Simulation summary

Crystal & System & Method & Remark & Result \\
\hline
bimolecular oxidative-addition reaction between Pt(PF$_3$)$_3$(g) and H$_2$(g) producing PtH$_2$(PF$_3$)$_3$(g) & - & PW6B95-D3(BJ)//ωB97X-D3(BJ) & the same calculation in ωB97M-V missed its lab check on activation energies; part of the path wasn't followed, so the barrier may be higher & enthalpy of the singlet transition state for step 2 of 2 relative to the separated reactants at 298 K 38.1 kJ mol⁻¹ \\
H interstitial in an amorphous In-Zn mixed oxide (In:Zn = 2:1 by moles of metal) & average over samples & HSE06 + transition-state theory with r2SCAN prefactors & a learned potential made the glass; the activation energy is too high, to judge by measurements & common logarithm of the defect's diffusion coefficient in cm² s⁻¹, charge state +1, 100 °C -18.8; common logarithm of the defect's diffusion coefficient in cm² s⁻¹, charge state +1, 200 °C -15.1; common logarithm of the defect's diffusion coefficient in cm² s⁻¹, charge state +1, 300 °C -12.7; common logarithm of the defect's diffusion coefficient in cm² s⁻¹, charge state +1, 400 °C -11.0 \\
one Rh atom on a free-standing graphene membrane with an O-substituted one-ring nanopore (6 C atoms missing, 6 rim atoms replaced by O) & transition state for permeation through the layer & r2SCAN+rVV10 & - & sheet deformation energy 0.04 eV \\
amorphous In-Ga-Zn oxide (In:Ga:Zn = 2:2:1) & O atom (of a hydroxyl; neighbours In at 2.22 Å (which has 5 O), In at 2.28 Å (6 O), In at 2.42 Å (5 O); H at 0.973 Å; 0.97 Å from the defect) at interstitial H (charge +1; as a hydroxyl; nearest metals In at 2.6 Å, In at 2.8 Å, In at 2.9 Å, In at 3.0 Å and Ga at 3.1 Å) & LAK with a full core hole on r2SCAN geometries & such values missed their lab check; a learned potential made the glass & O K-edge XANES onset shift (same atom, with defect minus without) 2.14 eV; E$_{centroid}$(with defect) − E$_{centroid}$(without defect) for the same atom's O K-edge absorption 0.81 eV \\